Computed values

| Crystal | Case | Theory | Remark | Log10 of the uptake rate on W(110) over that on Si3N4 (150 °C) | Log10 of the uptake rate on W(110) over that on Si3N4 (250 °C) | Log10 of the uptake rate on W(110) over that on Si3N4 (350 °C) |
|---|---|---|---|---|---|---|
| adsorbate-free W(110) against non-crystalline Si$_{3}$N$_{4}$ with 4.3 NH$_{2}$ and 4.3 NH per square nanometre | initial uptake of tetrakis(tert-butoxo)hafnium after the inhibitor (dimethylamino)trimethylsilane (100 Pa; a layer with a one-molecule gap in each cell wherever it stays), p$_{precursor}$ = 10 Pa | transition-state theory on rev-vdW-DF2//r2SCAN+rVV10 (no better than guessing on published processes) | this method missed its lab check on sticking probabilities; first steps on ideal surfaces, not a film's selectivity; one patch of a glass that a learned potential made; the slab has a lower form; this approach missed its lab check on selectivity; uptake on W(110) is rough | -0.9 | -0.8 | -0.7 |